First-principles data

Crystal & Symmetry & Functional & Mean atomic volume [Å3/atom] \\
\hline
MgAu₂SnSe₃Te & Cm & r2SCAN+SOC & 28.3 \\